Calculations on GaAs (F-43m) with Zr on 1.56% of the Ga sites (3.4×10²⁰ cm⁻³) (periodic array of neutral dopants, at the undoped r2SCAN lattice, no spin-orbit coupling) with LAK on r2SCAN geometries (remark: not checked against measurements) yield a conduction band energy at the L point with respect to the CBM in the pristine host of 0.271 eV and a doping-induced shift of the L valley relative to the conduction band edge of -0.008 eV.
Calculations on a 5-atom Re cluster on Cu(111) (lowest heaped or upright form) with r2SCAN+rVV10 yield a minimum intra-cluster Re-Re bond length of 2.40 Å, a distance to the nearest surface Cu atom of 2.53 Å, an overall charge state of the cluster from Bader charge analysis of 0.54 e, a cluster net spin magnetic moment from Hirshfeld analysis of 0.0 Bohr magnetons and a binding energy of the cluster to the surface, relative to the free cluster in the same frozen geometry (positive if bound) of 10.64 eV.
With RPBE, we obtain for InAs (space group No. 216) (under a constant hydrostatic pressure of 4 GPa, in tension along [100], other stresses relaxed, stress and strain counted from the hydrostatic state) a tensile stress (true) at 15% extension of 8.33 GPa, a tensile stress (true) at 17.5% extension of 9.73 GPa and a tensile stress (true) at 20% extension of 11.0 GPa.
Calculations on H2O + Ga(OH)2(NHGaF2(H2O))(H2O) → Ga(OH)2(NH2)(H2O) + GaF2(OH)(H2O) in aqueous solution (undissociated molecules at 1 mol/L in pure water, no explicit solvent) with ωB97M-V/C-PCM//B3LYP-D4 (remark: checked against only a few measurements) yield a free energy of reaction ΔGr (T = 25 °C) of 2.5 kJ/mol.